Compound; Case; Method; Remark; log10 of the forward rate constant (s⁻¹) from the ZPE-corrected barrier at 125 °C; log10 of the forward rate constant (s⁻¹) from the ZPE-corrected barrier at 400 °C
Ge dangling bond backed by two Si and one Ge near the interface of SiO2 on relaxed Si0.5Ge0.5(001); 0.5 Å into the Si0.5Ge0.5 from interface 2, total charge 0, reaction: Ge-H + HF → Ge-F + H2; r2SCAN + transition-state theory with a kT/h prefactor; "one path at one site in one model; not checked against measurements"; -3.8; 3.3